Simulation summary

| Compound | Space group | System | Functional | Remark | B 1s binding energy shift with respect to the pristine bulk [eV] |
|---|---|---|---|---|---|
| BN | F-43m | boron–nitrogen divacancy, charge -2, atom: B with 4 N at 1.47 to 1.62 Å, 2.5 Å from the defect | PBEsol ΔSCF on r²SCAN geometries | such values missed their lab check, which had only other elements | -1.78 |